Ge3S2Se (P-3m1) was studied in DFT-PBEsol, where its mass density equals 5.049 g/cm^3, its mean nearest-neighbour (NN) spacing equals 2.698 Å, its unit-cell edge length a equals 3.826 Å, its c-axis lattice parameter equals 18.73 Å and its average distance from the Ge site to its 6 nearest neighbors equals 2.705 Å.

Within PET-OMAD-S (machine-learned potential), ordered W0.25Mo0.75N (P-3m1) is found to have a Hill shear modulus of 180.8 GPa, an isotropic Young's modulus in the Voigt–Reuss–Hill (VRH) scheme of 463.2 GPa, an elastic tensor component C11 of 539.0 GPa, an elastic tensor component C12 of 235.1 GPa, an elastic tensor component C13 of 241.6 GPa and an elastic tensor component C33 of 668.2 GPa.

Within DFT-PBEsol, FePdNi (Imm2) (-2% uniaxial strain along [010]) is found to have a first-shell Fe bond distance (max.) of 2.844 Å and an average strain perpendicular to the loading direction of 0.945 %.

NRu2 (R-3m) (strained +5.4% in shear between [0001] and [1-100]) was studied in DFT-PBEsol, where its D(E) averaged from about 0.2 eV below to about 0.2 eV above EF equals 1.055 states/eV per atom and its Fermi-surface average of vF equals 4.287 10⁵ m/s.